Computed values

| Crystal | Symmetry | Case | Method | Remark | Result |
|---|---|---|---|---|---|
| Al₈Cu₃Ru | Pm3̄m, No. 221 | Li-for-Cu substitution (Li_Cu), 1 out of 6 | rev-vdW-DF2 | - | density of states N(E) averaged over approximately EF ± 0.4 eV 0.414 states/eV per atom |
| ordered Sc₀.₇₅In₀.₁₂₅Al₀.₁₂₅N | P4̄2m, No. 111 | - | HSE06 hybrid DFT | - | calculated width of the largest electronic gap close to EF 3.370 eV; calculated E_gap (HOMO-LUMO) 3.370 eV |
| ordered Mg₂.₅Zn₀.₅In | C2/m, No. 12 | Pb-for-In substitution (Pb_In), 1 out of 8 | r2SCAN+SOC | - | density of states N(E) averaged over approximately EF ± 0.4 eV 0.359 states/eV per atom |
| beta-BeH₂O₂ | - | Au-for-Be substitution (Au_Be), 1 out of 8 | M06-2X | doubtful | calculated width of the largest electronic gap close to EF 5.338 eV |
| TeAsI | P2₁/m, No. 11 | 2D form, 1L | DFT-LDA | - | conduction band minimum below the vacuum level 4.28 eV |
| ordered In₀.₂₅Ga₀.₇₅P₀.₇₅Sb₀.₂₅ | Pmm2, No. 25 | Ge-for-Sb substitution (Ge_Sb), 1 out of 4 | DFT (PBEsol) | - | substitution energy -0.04 eV |
| SnBe₃Ru₈Cr₄ | Pm3̄m, No. 221 | - | r2SCAN meta-GGA | - | orbital part of the moment on the most strongly magnetic element -0.005 μ_B; ΔH_mix relative to CrRu₂Sn (Fm3̄m) and CrRu₂Be (Fm3̄m) 67.42 meV atom⁻¹; ν_VRH 0.306; longitudinal sound velocity vl (polycrystalline) 6.285 km s⁻¹; transverse elastic wave velocity in the polycrystal 3.321 km s⁻¹; Debye temperature from elastic constants 474.7 K |
| (100) ordered CuIn₀.₅Al₀.₅Se₂ surface | I4̄2m, No. 121 | 8.5 Å thick | DFT (PBEsol) | - | ionization energy 4.81 eV |
| (010) Al₃Ag₃Co₂ surface | Cm, No. 8 | 7.2 Å thick | r2SCAN meta-GGA | doubtful | surface energy σ 1.52 J/m² |
| SrSbAsO₆ | P312, No. 149 | - | PBEsol+D3(BJ) | - | calculated minimum vertical band gap 3.503 eV |
| CaAgRhH6 | F-43m | - | HSE06 hybrid DFT | - | calculated width of the largest electronic gap close to EF 3.393 eV; calculated E_gap (HOMO-LUMO) 3.393 eV |
| Al₃B₂As₅ | Cm, No. 8 | Ge-for-As substitution (Ge_As) (next to 2 Al and 2 B), 1 out of 25 | r2SCAN meta-GGA | doubtful | substitution energy 1.41 eV |